GeSb2Se2Te2 (R-3m), +2% biaxial strain in the (10-10) plane; r2SCAN+SOC; electronic density of states near the Fermi level (within about 0.2 eV): 0.139 states/eV per atom; strain-induced change in total energy: 5.591 meV per atom; direction-averaged in-plane stress σ_ip (positive for tension): 1.546 GPa